Simulation summary

NaLiPtH4 (I-4m2) by PW91 (remark: doubtful: it includes the strain energy of another functional's geometry) -> energy of mixing from Na2PtH4 and Li2PtH4 in the I4/mmm structure 22.82 meV/atom